Ba3O9VZr2 (C2/m), temp. 600 K
functional: r2SCAN+U
lattice thermal conductivity (a): 3.0 W/(m K)
lattice thermal conductivity (b): 2.7 W/(m K)
lattice thermal conductivity (c): 2.8 W/(m K)

glaserite-type K3O8V2Y, electrons
functional: HSE06+SOC
Seebeck coefficient at 300 K (doping 1e+18 per cm³): -606 μV/K
Seebeck coefficient at 300 K (doping 1e+19 per cm³): -409 μV/K
Seebeck coefficient at 300 K (doping 1e+20 per cm³): -222 μV/K
Seebeck coefficient at 300 K (doping 1e+21 per cm³): -80 μV/K

wurtz-stannite Cu2MgSe4Si
functional: DFT-r2SCAN
remark: signs depend on the cell's orientation
second-harmonic coefficient (d33): 15.3 pm/V
second-harmonic coefficient (d32): -4.97 pm/V
second-harmonic coefficient (d31): 2.00 pm/V

double perovskite La2MgO6Sn
functional: DFT-r2SCAN
nearest neighbours (Sn–O): 2.06 Å
nearest neighbours (Mg–O): 2.09 Å
nearest neighbours (La–O): 2.40 Å